Calculated properties

| Crystal | Symmetry | System | Functional | Remark | Energy of formation [eV per atom] |
|---|---|---|---|---|---|
| InSb2Se | - | sheet | PET-MAD-S 1.6 (machine-learned potential) | doubtful: it includes the strain energy of another functional's geometry | -0.2 |
| Sr4CdInSi2 | Pmm2 | 2 + 2 superlattice | WC | doubtful: it includes the strain energy of another functional's geometry | -0.5 |